First-principles data

LAK on r²SCAN geometries predicts that an O atom (bonded to 3 In and 1 Ga; to 2 In and 1 Ga without the defect; 2.62 Å from the defect) at an O vacancy holding two H (charge +2; as one H on metal and a hydroxyl; the missing O was bonded to 3 In and 1 Zn; nearest metals In at 2.0 Å, In at 2.3 Å, In at 2.4 Å, Zn at 2.4 Å and Zn at 3.0 Å) in amorphous InGaZnO4 (remark: such values missed their lab check; a learned potential made the glass) has a NQCC C_Q for ¹⁷O of 2.31 MHz.